Simulation summary

DFT (r2SCAN) gives CsVP2S7 (space group C2) a net magnetization of 0.18 μB per atom.
vdW-DF2 gives RbCrCl3 (space group C2/c) (remark: not the ground state) a net magnetization of 0.80 μB per atom.
DFT (r2SCAN) gives the AlCu3Ti2(100) surface (space group Cmmm, no. 65) (8.3 Å thick) a net magnetization of 0.37 μB per atom.
N12 gives the Ni2PtCo3(100) surface (space group C2/m, no. 12) (11.4 Å thick) a net magnetization of 1.11 μB per atom.
DFT (r2SCAN) predicts that Bi2CeLi3 (space group P-3m1, no. 164) has a net magnetization of 0.17 μB per atom.
DFT-PBEsol predicts that the (100) surface of UAsS (space group I4/mmm) (3.8 Å film) has a net magnetization of 0.67 μB per atom.
MS-B86bl gives AuRhFe2 (space group I4/mmm, no. 139) a net magnetization of 1.72 μB per atom.
DFT (r2SCAN) predicts that the NiCo2Fe(110) surface (space group P4mm, no. 99) (3.5 Å thick) has a net magnetization of 1.91 μB per atom.